{"formula": "the gas-phase dissociative ionization e⁻ + InH3(NMe3) → InH2(NMe3)⁺ + H + 2 e⁻", "xc": "r2SCAN-D4//ωB97X-D3(BJ)", "remark": "not checked against measurements", "thermochemical threshold energy at 0 K [eV]": 8.58}
{"formula": "wurtzite-type GaN(0001) capacitor with C-terminated TiC(111) electrodes at zero bias", "case": "8 cation layers thick, rock-salt TiC strained to match the film, single domain", "xc": "PBEsol on r2SCAN+rVV10 geometries", "remark": "not checked against measurements; an interface reacted; a band edge is near the Fermi level in r2SCAN+rVV10, so carriers may spill into the film", "out-of-plane electric field in the film (negative if it opposes the polarization) [MV/cm]": 8.3}
{"formula": "single Si atom adsorbed on the pristine β-Mo2N(001) surface", "xc": "rev-vdW-DF2", "remark": "not checked against measurements", "adsorption energy from the free atom (negative if bound) [eV]": -5.560}
{"formula": "lone K adatom on a suspended 1T-PtSe2 sheet, one layer thick, with a single Pt vacancy", "xc": "r2SCAN+rVV10", "remark": "not checked against measurements; the highest hop lies on one face, not in the crossing", "barrier to pass through the sheet from where it lands (from above) [eV]": 1.30, "barrier to pass through the sheet from where it lands (from below) [eV]": 1.49}
{"formula": "the gas-phase reaction Mo(O)Et4 → Mo(O)HEt3 + C2H4", "xc": "r2SCAN-D4//PBE0-D3(BJ)", "remark": "not checked against measurements", "reaction enthalpy at 298 K [kJ/mol]": 86.6}
{"formula": "gas-phase dissociative electron attachment e⁻ + Mo(NtBu)Br2 → MoBr2⁻ + NtBu", "xc": "B2GP-PLYP-D3(BJ)//ωB97X-D3(BJ)", "remark": "not checked against measurements", "thermochemical threshold energy at 0 K [eV]": 2.76}
{"formula": "beta-trisilicon tetranitride", "case": "nearest-neighbor P_Si–B_Si pair, lowest-energy structure taken separately for each charge", "xc": "DD-r2SCAN", "remark": "the pair may not be bound; not checked against measurements", "lowest principal value of the elastic dipole (positive if it expands the crystal) (charge -2, Fermi level at the valence band top) [eV]": -16.4, "middle principal value of the elastic dipole (positive if it expands the crystal) (charge -2, Fermi level at the valence band top) [eV]": -5.9, "highest principal value of the elastic dipole (positive if it expands the crystal) (charge -2, Fermi level at the valence band top) [eV]": -1.7}
{"formula": "cyclo-CH2CH2CH2CHCHCH adsorbed on the N/Ti-terminated TiN(100) surface", "xc": "rev-vdW-DF2", "remark": "this method missed its lab check", "formation energy (against CH4(g) and H2(g)) [eV]": 4.90}